DFT results

At the PBEsol on r2SCAN+rVV10 geometries level, an unsupported (001) nanosheet comprising 6 cationic layers of orthorhombic Pca21-HfO₂ (polarization along the c axis, 1×2 cell, 2 added OH⁻ ions on the positive face and 2 added H⁺ ions on the negative face, 1 Y_Hf with 1 H_i in the 52 Å² cell, dopants in the outer cation layer of the positive polar surface) (remark: the same calculation in r2SCAN+rVV10 missed its lab check; includes a rearrangement of a face with the dopants in the middle) shows a segregation energy from the film's middle (negative if favorable) of -0.890 eV per Y.

At the r2SCAN on r2SCAN+rVV10 geometries level, an unsupported (100) nanosheet comprising 6 cationic layers of orthorhombic Pca21-ZrO₂ (Ps ∥ c, clean 1×2 surface supercell, 1 Y_Zr and 1 H_i per 51 Å² cell, placed in cation layer 2) (remark: the same calculation in r2SCAN+rVV10 missed its lab check; the doped film is only metastable; includes a move of the H to the surface; the doped film is only metastable with the dopants in the middle) shows a segregation energy from the film's middle (negative if favorable) of -1.048 eV per Y.